Simulation summary

r²SCAN+rVV10 shifted to the HSE06 gap gives PdC10N2H8I2Cl2 in P-1 a refractive index extrapolated to infinite wavelength of 1.93, a high-frequency dielectric constant ε_∞ of 3.71, a n(589 nm) of 1.98, a Δn(λ → ∞) of 0.370, an optical birefringence at 589 nm of 0.409 and an Abbe number (ν_d) of 24. r²SCAN+rVV10 shifted to the HSE06 gap gives C12H16Cd5Cl2N28O2 in P-1 a refractive index extrapolated to infinite wavelength of 1.75, a high-frequency dielectric constant ε_∞ of 3.05, a n(589 nm) of 1.78, a Δn(λ → ∞) of 0.236, an optical birefringence at 589 nm of 0.260 and an Abbe number (ν_d) of 34. r²SCAN shifted to the HSE06 gap predicts that AgBiCu2F8 in I422 has a refractive index extrapolated to infinite wavelength of 1.68, a high-frequency dielectric constant ε_∞ of 2.83, a n(589 nm) of 1.71, a Δn(λ → ∞) of 0.036, an optical birefringence at 589 nm of 0.044 and an Abbe number (ν_d) of 29. r²SCAN shifted to the HSE06 gap gives KCe2PaO6(O2) in P2/m a refractive index extrapolated to infinite wavelength of 2.16, a high-frequency dielectric constant ε_∞ of 4.67, a n(589 nm) of 2.27, a Δn(λ → ∞) of 0.072, an optical birefringence at 589 nm of 0.090 and an Abbe number (ν_d) of 12. r²SCAN+rVV10 shifted to the HSE06 gap gives Sr2CaAl2As4 in C2/m a refractive index extrapolated to infinite wavelength of 3.05, a high-frequency dielectric constant ε_∞ of 9.29, a n(589 nm) of 3.73, a Δn(λ → ∞) of 0.227, an optical birefringence at 589 nm of 0.933 and a photon energy at which the direct absorption coefficient reaches 1 μm⁻¹ of 1.32 eV. r²SCAN+rVV10 shifted to the HSE06 gap predicts that HfGeSe4 in Cmc2_1 has a refractive index extrapolated to infinite wavelength of 3.01, a high-frequency dielectric constant ε_∞ of 9.07, a n(589 nm) of 3.45, a Δn(λ → ∞) of 0.344, an optical birefringence at 589 nm of 0.637 and a photon energy at which the direct absorption coefficient reaches 1 μm⁻¹ of 1.69 eV. r²SCAN shifted to the HSE06 gap gives AgBiCuF6 in C2/c a refractive index extrapolated to infinite wavelength of 1.67, a high-frequency dielectric constant ε_∞ of 2.80, a n(589 nm) of 1.71, a Δn(λ → ∞) of 0.092, an optical birefringence at 589 nm of 0.105 and an Abbe number (ν_d) of 22. r²SCAN+U shifted to the HSE06 gap gives Mn3FeO8 in P6_3mc a refractive index extrapolated to infinite wavelength of 2.77, a high-frequency dielectric constant ε_∞ of 7.70, a n(589 nm) of 2.76, a Δn(λ → ∞) of 0.030, an optical birefringence at 589 nm of 0.336 and a photon energy at which the direct absorption coefficient reaches 1 μm⁻¹ of 1.65 eV. r²SCAN+rVV10 shifted to the HSE06 gap predicts that NaCuCl4 in P2_1/c has a refractive index extrapolated to infinite wavelength of 2.33, a high-frequency dielectric constant ε_∞ of 5.45, a n(589 nm) of 3.20, a Δn(λ → ∞) of 0.698, an optical birefringence at 589 nm of 1.579 and a photon energy at which the direct absorption coefficient reaches 1 μm⁻¹ of 1.86 eV. r²SCAN+rVV10 shifted to the HSE06 gap gives GeBrCl in P-1 a refractive index extrapolated to infinite wavelength of 2.17, a high-frequency dielectric constant ε_∞ of 4.73, a n(589 nm) of 2.28, a Δn(λ → ∞) of 0.261, an optical birefringence at 589 nm of 0.340 and an Abbe number (ν_d) of 15. r²SCAN+rVV10 shifted to the HSE06 gap predicts that NaNdGa4Se8 in Fddd has a refractive index extrapolated to infinite wavelength of 2.55, a high-frequency dielectric constant ε_∞ of 6.51, a n(589 nm) of 2.73, a Δn(λ → ∞) of 0.192, an optical birefringence at 589 nm of 0.244 and a photon energy at which the direct absorption coefficient reaches 1 μm⁻¹ of 2.91 eV. r²SCAN shifted to the HSE06 gap predicts that CeThN2Te in I4mm has a refractive index extrapolated to infinite wavelength of 3.13, a high-frequency dielectric constant ε_∞ of 9.77, a n(589 nm) of 3.76, a Δn(λ → ∞) of 0.228, an optical birefringence at 589 nm of 0.089 and a photon energy at which the direct absorption coefficient reaches 1 μm⁻¹ of 1.69 eV. r²SCAN shifted to the HSE06 gap gives Cs3BaCa2H9 in P-3m1 a refractive index extrapolated to infinite wavelength of 1.74, a high-frequency dielectric constant ε_∞ of 3.04, a n(589 nm) of 1.80, a Δn(λ → ∞) of 0.001, an optical birefringence at 589 nm of 0.001 and an Abbe number (ν_d) of 19. r²SCAN+rVV10 shifted to the HSE06 gap predicts that C14H10Cu2N6O in Pc has a refractive index extrapolated to infinite wavelength of 1.90, a high-frequency dielectric constant ε_∞ of 3.62, a n(589 nm) of 2.16, a Δn(λ → ∞) of 0.371, an optical birefringence at 589 nm of 0.693 and a photon energy at which the direct absorption coefficient reaches 1 μm⁻¹ of 2.21 eV. r²SCAN shifted to the HSE06 gap gives CdNpO4 in Cmmm a refractive index extrapolated to infinite wavelength of 2.15, a high-frequency dielectric constant ε_∞ of 4.63, a n(589 nm) of 2.22, a Δn(λ → ∞) of 0.301, an optical birefringence at 589 nm of 0.343 and an Abbe number (ν_d) of 22. r²SCAN+U+rVV10 shifted to the HSE06 gap predicts that KCuMnCl6 in C2 has a refractive index extrapolated to infinite wavelength of 1.89, a high-frequency dielectric constant ε_∞ of 3.59, a n(589 nm) of 2.25, a Δn(λ → ∞) of 0.380, an optical birefringence at 589 nm of 0.997 and a photon energy at which the direct absorption coefficient reaches 1 μm⁻¹ of 2.18 eV.